* the reaction Ru(C6H6)(chd)* → Ru(chd)* + C6H6* on Ru(10-15) precovered with 5.9 CO per nm², 1.69 nm² cell, chd: 1,3-cyclohexadiene: rev-vdW-DF2 (remark: the barrier may be too high, as the path starts above the reactants' lowest state) Ru-C distance in the transition state (breaking bond) 2.97 Å, magnitude of the transition state's imaginary frequency (rigid slab) 93 cm-1, net Bader charge on the adsorbate in the transition state -0.16 e, zero-point correction to the forward barrier -0.05 eV